Q: What does r²SCAN+rVV10 give for the α-La2S3 (201) surface (top layer half a layer of S, then S (out of LaS), half a layer of La, La (out of LaS), half a layer of S and S)?
A: The tensile surface stress averaged over directions is 0.2 N/m.